With MACE-MPA-0 (machine-learned potential), we obtain for B12SbP (R3m) an incompressibility of 186 GPa.
With PET-OMAD-S (machine-learned potential), we obtain for ordered LiIn2BiSe0.5S1.5 (C2) an incompressibility of 35 GPa.
Calculations on ordered Y2NiSi0.5Ge1.5 (Cm) with PET-OMat-S (machine-learned potential) yield an incompressibility of 92 GPa.
With PBEsol, we obtain for Hf2ZrRhAu2Al3 (Amm2) an incompressibility of 156 GPa.
With PBEsol, we obtain for PbAl2O4 (Ama2) an incompressibility of 71 GPa.
With PBEsol, we obtain for V5Pd (C2/m) an incompressibility of 208 GPa.
Calculations on SrCrNiP2 (I-4m2) with PBEsol yield an incompressibility of 90 GPa.
Calculations on BaInBi4 (F-43m) with HSE06 yield an incompressibility of 40 GPa.
With PBEsol, we obtain for ordered Cd0.5Hg0.5S0.5Se0.5 (P3m1) an incompressibility of 55 GPa.
Calculations on LaY5As6 (C2/m) with PET-OMAD-S (machine-learned potential) yield an incompressibility of 71 GPa.
With PBEsol, we obtain for Sc3InN2 (P63/mmc) an incompressibility of 129 GPa.
Calculations on Y5P4S (I4/m) with PBEsol yield an incompressibility of 95 GPa.